substitutional H on the N site at the 180° domain wall lying in the (11-20) plane of wurtzite AlN, armchair inversion domain boundary, charge state +2, one defect per 107 Å² of wall area; r2SCAN on r2SCAN+rVV10 geometries (remark: not checked against measurements; uncorrected for its images' field, which can attract the wall); binding energy to the wall (positive if they attract): 0.370 eV; size of its energy difference between the two domains: 0.000 eV
Gd_Hf–V_O complex at the 180° (010) domain wall in orthorhombic Pca2_1 Hf0.5Zr0.5O2, with the tetragonal pattern reversed and the polar layers in register, which is locally Pbca, cations ordered in planes that alternate along c, charge +1, defect at (0, 0, 0) and (0.25, -0.25, -0.25) of the non-polar parent's cell, 3-fold O site, one defect per 53 Å² of wall; LDA on r2SCAN+rVV10 geometries (remark: not checked against measurements; the defect partly reverses its neighbours; the defect changes its form as the wall passes; a layer can be half reversed, so the wall's places are only nominal; the defect's form is only metastable; uncorrected for its images' field, which can attract the wall); binding energy to the wall (positive if they attract): -0.052 eV
Gd substituting for Hf at the 180° domain wall on (100) in ferroelectric orthorhombic (Pca2_1) HfO2, with the tetragonal pattern reversed and the polar layers in register, charge -1, defect at (0, 0, 0) of the non-polar parent's cell, one defect per 51 Å² of wall; HSE06 on r2SCAN+rVV10 geometries (remark: not checked against measurements; uncorrected for its images' field, which can attract the wall); binding energy to the wall (positive if they attract): 0.216 eV; size of its energy difference between the two domains: 0.003 eV
Nb substituting for Hf at the 180° domain wall on (010) in ferroelectric orthorhombic (Pca2_1) HfO2, wall without tetragonal-mode reversal or polar-layer shift, one q = +1 defect per 53 Å² of wall, located at (0, 0, 0) in the non-polar parent cell; r2SCAN+rVV10 (remark: not checked against measurements; uncorrected for its images' field, which can attract the wall); binding energy to the wall (positive if they attract): 0.236 eV; size of its energy difference between the two domains: 0.001 eV
polar orthorhombic Pca2₁ ZrO2 with an O vacancy at the 180° domain wall on (010), tetragonal order parameter reversed, polar layers unshifted, local Pbca symmetry, defect charge +2, position (0.25, 0.75, 0.25) in the nonpolar reference cell, O site with CN = 3, one defect per 54 Å² of DW; LDA on r2SCAN+rVV10 geometries (remark: not checked against measurements; uncorrected for its images' field, which can attract the wall); binding energy to the wall (positive if they attract): -0.006 eV; size of its energy difference between the two domains: 0.001 eV
Zr-on-Hf substitutional defect at a head-to-tail 90° domain wall parallel to (011) in polar o-phase (Pca21) HfO2, one defect of charge 0 per 74 Å² of twin boundary, at (0.5, 0.5, 0) in the nonpolar parent cell, b and c swapped across the boundary by (a,c,b); PBEsol on r2SCAN+rVV10 geometries (remark: not checked against measurements); binding energy to the wall (positive if they attract): 0.044 eV; size of its energy difference between the two domains: 0.000 eV
Al in place of Ga at the 180° domain wall on (21-30) in wurtzite GaN, an IDB* with a kink every 2½ cells, whose step moves those kinks, charge 0, one defect per 87 Å² of wall; PBEsol on r2SCAN+rVV10 geometries (remark: not checked against measurements); binding energy to the wall (positive if they attract): 0.055 eV; size of its energy difference between the two domains: 0.000 eV
(Sc_Al)₂ complex at the 180° domain wall lying in the (10-10) plane of wurtzite AlN, IDB* inversion domain boundary, zigzag, net defect charge 0e, x, y, z = (0.333, 0.667, 0) and (-0.667, -0.333, 0) in the nonpolar parent phase, one defect in every 93 Å² of boundary; PBEsol on r2SCAN+rVV10 geometries (remark: not checked against measurements); binding energy to the wall (positive if they attract): 0.073 eV; size of its energy difference between the two domains: 0.000 eV